{"formula": "NaSrHgBi", "sg": "#216", "case": "-4.5% biaxial strain in the (001) plane, other dimensions held", "xc": "HSE06", "remark": "doubtful", "direction-averaged hole mass mh (harmonic mean) [m0]": 0.233}
{"formula": "C4H16B5NO11", "sg": "#1", "case": "-0.75% biaxial strain in the (001) plane", "xc": "PBEsol+D3", "remark": "doubtful", "direction-averaged hole mass mh (harmonic mean) [m0]": 7.944}
{"formula": "K2ZnCl2Br2", "sg": "#139", "xc": "SCAN", "remark": "doubtful", "direction-averaged hole mass mh (harmonic mean) [m0]": 1.740}
{"formula": "Ge2SeTe", "sg": "#31", "case": "+1.2% biaxial strain in the (010) plane", "xc": "LDA", "direction-averaged hole mass mh (harmonic mean) [m0]": 0.306}